We ran r2SCANh on trigonal ZnHfTeO₆ [P321] and found that its calculated E_g is 4.39 eV.
We ran r2SCAN+rVV10 on tetragonal NaAl₃Sb₂Se₂ [P4̄m2] and found that its calculated E_g is 1.19 eV.
When trigonal BiAs₂Te₃I₃ [P31m] is calculated with G0W0 with spin-orbit coupling, the calculated E_g is 1.23 eV.
We ran DFT (r2SCAN) on Li8N2Te [I41md] and found that its calculated E_g is 2.97 eV.
We ran hybrid DFT (HSE06) on Ba3Hf2ZrO9 [P4/mmm] and found that its calculated E_g is 4.88 eV.
We ran DD-RSH-CAM with spin-orbit coupling on trigonal Bi₂SeS₂ [P3̄m1] and found that its calculated E_g is 0.99 eV.
When monoclinic Mn₂MoCl₇ [C2] is calculated with r2SCAN+rVV10, the calculated E_g is 2.05 eV.
We ran DFT (PBE) on trigonal Hf₂Ir₂Sn [P3m1] and found that its calculated E_g is 0.30 eV.
As measured, FeTe2 (Pnnm) has a band gap of 0.92 eV (marcasite, polycrystal, thermal gap, from data above 600 K). When marcasite FeTe2 [Pnnm] is calculated with r2SCAN+rVV10, the calculated E_g is 0.41 eV.
When tetragonal Lu(BF₄)F₂ [I4̄] is calculated with DFT (r2SCAN), the calculated E_g is 8.20 eV.
When Pt3S2Cl2 [Immm] is calculated with hybrid DFT (HSE06), the calculated E_g is 1.82 eV.
We ran r2SCAN+rVV10 on orthorhombic BaHfTe₃ [Pnma] and found that its calculated E_g is 0.17 eV.
When hexagonal Cr₃N [P6₃22] is calculated with DFT (PBEsol), the calculated E_g is 0.00 eV.